First-principles data

According to PBEsol, polar orthorhombic (space group No. 29) HfO2 co-substituted with Al (12.5% of cation sites) and Ti (6.25% of cation sites) plus compensating O-site vacancies (3.12% of O sites) (stress-free, one quasi-random Hf26Al4Ti2O62 cell, uniform polarization reversal through the tetragonal structure) (remark: the same calculation in r2SCAN+rVV10 missed its lab check; the polar phase is strongly distorted; includes an atom's hop to another site; the tetragonal structure is distorted; real films switch at far lower fields) has an ideal coercive field from the steepest point of the switching energy profile, forward of 20.8 MV/cm and an ideal coercive field from the steepest point of the switching energy profile, backward of 12.7 MV/cm.

At the RPBE//rev-vdW-DF2 level, atomic I adsorbed on Si-terminated NbSi2(10-12) (remark: the same calculation in rev-vdW-DF2 missed its lab check) shows an energy of adsorption (negative = exothermic) of -2.25 eV and a formation energy relative to HI(g) and H2(g) of -1.22 eV.

According to r2SCAN on r2SCAN+rVV10 geometries, a Cl atom (in CH3Cl2Si; bonded to Si) of reacted SiMeCl3 (split into CH3Cl2Si (on Cu) and Cl (on Cu)) on adsorbate-free Cu(111) (coverage 1.14 per nm²) (remark: other products may be lower) has a Bader effective charge of chlorine in the ground state of -0.75 e, a Bader charge of Cl with the core hole (hole charge included) of -0.06 e and an adsorbate's uptake of Bader electrons in response to core ionisation (overstates the charge transfer) of 0.62.

At the B3LYP-D4/C-PCM level, the first intermediate in the aqueous cleavage of the Si-C bond of Si(OSiH3)(OH)2-CH3 (a cluster model of a low-k organosilicate) by water (3 further explicit waters, in pure water, associative path; at this point: adduct) shows a Si(central)–C(leaving) bond length of 1.881 Å.

According to HSE06 ΔSCF on r2SCAN geometries, an O atom (of a hydroxyl; neighbours In at 2.17 Å (which has 5 O), In at 2.19 Å (6 O); H at 0.991 Å; 0.99 Å from the defect) at interstitial H (charge +1; as a hydroxyl; nearest metals In at 2.4 Å, In at 2.7 Å, In at 2.8 Å, In at 2.9 Å and In at 3.3 Å) in amorphous In-Zn oxide (In:Zn = 2:1) (remark: a learned potential made the glass; without the cell's charged background, about 0.2 eV higher per unit of positive charge) has an oxygen 1s core-level binding energy minus its mean value in the film without defects of 0.94 eV.

At the HSE06 level, a C vacancy with N in place of Si beside it near the interface of SiO2 on the polar faces of 4H-SiC (3.8 Å into the 4H-SiC from interface 1, the Si face, (0001), of 4H-SiC against SiO2) (remark: one site in one model; the defect moves or rebonds away from this site) shows a net spin moment, q = -2 of 1 Bohr magnetons and a Hirshfeld spin on the main spin-bearing atom, C, q = -2 of 0.53 Bohr magnetons.

According to HSE06, substitutional Au on the Hf site (Au_{Hf}) in ordered Hf0.5Zr0.5O2 (space group No. 65) has a distance between Au and its nearest neighbor O in the +1 charge state of 2.00 Å, a Δr(Au) from the lattice site, q = +1 of 0.01 Å, a distance between Au and its nearest neighbor O in the -1 charge state of 2.01 Å, a Δr(Au) from the lattice site, q = -1 of 0.00 Å, a distance between Au and its nearest neighbor O in the -2 charge state of 2.15 Å and a Δr(Au) from the lattice site, q = -2 of 0.00 Å.

At the HSE06 on r2SCAN geometries level, an O atom (bonded to 4 Zn; 3.86 Å from the defect) at an O vacancy (charge +2; the missing O was bonded to 2 In and 2 Zn; nearest metals In at 1.6 Å, Zn at 2.8 Å, In at 2.8 Å, Zn at 3.2 Å and Zn at 3.2 Å) in amorphous In-Zn oxide (In:Zn = 1:3) (remark: such values missed their lab check; a learned potential made the glass; includes a lasting rearrangement of the glass) shows an electric quadrupole coupling constant C_Q of the O-17 nucleus of -1.49 MHz.

At the CCSD(T)//PBE0-D3(BJ) level, the gas-phase reaction SnCl2(NH2)2 → SnCl2(NH2) + NH2 (remark: not checked against measurements) shows a reaction enthalpy for bond cleavage at 298 K of 303.7 kJ/mol.

According to one-shot HSE06 on r2SCAN+rVV10 orbitals and geometries, a free-standing (110) film of 6 cation layers cut from tetragonal (P42/nmc) HfO2 (indexed on a 3.6 × 3.6 × 5.2 Å cell, at -3% biaxial strain, bare) (remark: not checked against measurements) has a ΔE_bulk of the parent crystal at the same strain vs. the strain-free m-phase (P21/c) of 257.0 meV per cation.

According to B2GP-PLYP-D3(BJ)//ωB97X-D3(BJ), electron-impact cracking of TaCl4(OH) gas to TaCl3(OH)⁺ + Cl + 2e⁻ (remark: not checked against measurements) has a thermodynamic threshold energy at 0 K of 10.50 eV.

At the r²SCAN level, an In atom (bonded to 5 O; 3.07 Å from the defect) at an O vacancy holding one H (charge +1; as H on metal; the missing O was bonded to 3 In and 1 Ga; nearest metals In at 2.2 Å, In at 2.2 Å, In at 2.3 Å, Ga at 2.4 Å and In at 3.1 Å) in non-crystalline In–Ga–Zn oxide with [In]:[Ga]:[Zn] = 4:1:1 (remark: not checked against measurements; a learned potential made the glass; without the cell's charged background, about 0.2 eV higher per unit of positive charge; with the core hole its sign may differ) shows a ΔEB(In 1s, initial state) with respect to the pristine-film In average of -0.02 eV and an initial-state In 1s core-level binding energy shift relative to the same atom in the defect-free structure of 0.19 eV.